{"compound": "AsCsMn", "space_group": "P4/nmm", "system": "point defect Li_Mn, 1 in 8", "method": "DFT-PBEsol", "remark": "doubtful: the cell's symmetry or starting geometry may have kept it from a lower structure", "lattice constant a [Å]": 4.176, "lattice constant c [Å]": 12.03, "change in volume per atom [%]": 0.791}
{"compound": "AuInNiSn(010) surface", "space_group": "C2/m", "system": "8.3 Å film", "method": "DFT-r2SCAN", "surface energy [J/m²]": 1.02}
{"compound": "HfZr2MoN4", "space_group": "P3m1", "system": "P substituting for N (next to 3 Hf and 3 Mo), 1 in 16", "method": "DFT-PBEsol", "remark": "doubtful: two programs disagree under PBEsol", "substitution energy [eV]": 1.61}
{"compound": "cubic ReO3", "space_group": "Pm-3m", "method": "DFT-r2SCAN", "density of states within about 0.4 eV of the Fermi level [states/eV per atom]": 0.211}